Simulation summary

Q: What does DFT-PBEsol give for a sheet of MoS2 (molybdenum disulfide) (remark: without LO-TO splitting)?
A: The top optical phonon is 473 cm-1.

Q: What does DFT-PBE give for hexagonal In2GaAlO6 in No. 187 (+1% biaxial strain in the (0001) plane, other dimensions held) (remark: without LO-TO splitting)?
A: The top optical phonon is 682 cm-1.